Computed values

At the PBE0-D3(BJ) level, the gas-phase reaction Co(CO)2(NO)(SMe2) → Co(CO)2(NO) + Me2S shows a Co-S bond length to the leaving ligand in the reactant of 2.281 Å, a Wiberg-Mayer bond order to the leaving group (total) of 0.27, a relaxed stretching force constant of the bond being broken of 95 N/m, an atoms-in-molecules (AIM) charge on the leaving ligand in the reactant of 0.14 e and an unrelaxed electronic dissociation energy of 128 kJ/mol.